FeScNbO₆ (P1, triclinic); r²SCAN+U; average volume per atom 12.3 Å³ per atom
FeRuBr₆ (P312, trigonal); r²SCAN+U; heat of formation -0.54 eV/atom
Ni₂MnF₈ (P1̄, triclinic); r²SCAN+rVV10; heat of formation -2.40 eV/atom
Li₂Fe(SO₄)₂ (P3̄, trigonal); r²SCAN+U; density 2.89 g cm⁻³; energy relative to competing phases 18 meV per atom
Pb₂TiSnO₆ (P4mm, tetragonal); HSE; magnetic moment per atom 0.00 μB per atom
RuReO₄ (P2₁, monoclinic); r²SCAN; heat of formation -1.43 eV/atom
Ti₄TaMn₂Si (I4/mcm, tetragonal); r²SCAN; heat of formation -0.23 eV/atom
AuMo₂S₄Br (Cmm2, orthorhombic); r²SCAN+rVV10; computed direct gap Eg^dir 1.75 eV
Sr₂CuO₃ (distrontium cuprate) (Pmmm, orthorhombic); r²SCAN; largest local moment 0.47 Bohr magnetons; μ0M 0.00 T; min(E_non-FM) − EFM -79 meV per magnetic atom; vs measured: Sr2CuO3 (phase not stated): ordered moment 0.06 μB (for Cu, approximate value)
SrB2C6 (P6/mmm); r²SCAN; density 2.68 g cm⁻³; crystal binding energy relative to isolated atoms 6.88 eV/atom; DOS(EF) 0.023 per eV per atom
Cs₂NiI₄ (I4/mmm, tetragonal); r²SCAN+rVV10 fit to orders, Monte Carlo; T_N (fit to magnetic configurations) 310 K
zinc-blende AlP (F-43m); r²SCAN+rVV10; heat of formation -0.73 eV/atom; vs measured: formation enthalpy -160 kJ/mol
Na₂FeRuO₄ (P2/m, monoclinic); r²SCAN+U; heat of formation -1.60 eV/atom
Ba4Mo13O14N7 (R-3m); r²SCAN; magnetic moment per atom 0.00 μB per atom
Li2CaCO4 (I-42m); r²SCAN; density 3.02 g cm⁻³; energy relative to competing phases 105 meV per atom; crystal binding energy relative to isolated atoms 5.24 eV/atom
Ba₂CuTeO₆ (I4/mmm, tetragonal); r²SCAN; density 6.85 g cm⁻³; energy relative to competing phases 7 meV per atom; crystal binding energy relative to isolated atoms 4.73 eV/atom
Lu₅Rh₃ (P6₃/mcm, hexagonal); r²SCAN; heat of formation -0.79 eV/atom
Sr₂ScRuO₆ (P2₁/c, monoclinic); GGA-PBE; average volume per atom 12.9 Å³ per atom
Co₃Os₂Si (P6₃/mmc, hexagonal); r²SCAN; magnetic moment per atom 0.00 μB per atom
Cs₂PbSe₂ (C2/m, monoclinic); GGA-PBE; density 4.99 g cm⁻³; crystal binding energy relative to isolated atoms 2.84 eV/atom
RbLuSe₂ (R3̄m, rhombohedral); DD-r²SCANH with spin-orbit coupling; DD-r²SCANH Eg(min. direct) − Eg(fundamental) 0.88 eV
ThFe₃Al₂ (Cmmm, orthorhombic); r²SCAN; average volume per atom 16.6 Å³ per atom
C₃NBr (P2₁/m, monoclinic); r²SCAN+D4; heat of formation 0.80 eV/atom
Li2PtO4H4(OH)2 (C2); r²SCAN+rVV10; heat of formation -1.19 eV/atom